DFT results

cubic ordered In$_{0.25}$Al$_{0.75}$As (space group P$\bar{4}$3m), uniaxially strained by +0.8% along [001]; PET-MAD-S 1.6 (machine-learned potential); volume: 24 Å³ per atom
LaScPt2Zn (space group I-4m2), -3% biaxial strain in the (001) plane; GGA-PBEsol; volume: 20 Å³ per atom